| Formula | Space group | Case | Method | Typical distance from B to the nearest B [Å] | Typical distance from B to the nearest Al [Å] | Typical distance from B to the nearest Ru [Å] | Typical distance from Al to the nearest Al [Å] | Typical distance from Al to the nearest Ru [Å] | Typical distance from Ru to the nearest Ru [Å] |
|---|---|---|---|---|---|---|---|---|---|
| cubic RuAl (ruthenium aluminide) | Pm-3m | randomly distributed B interstitials, 11.8 defects per 100 lattice sites | DFT (PBEsol) | 3.64 | 2.01 | 2.04 | 2.69 | 2.53 | 2.91 |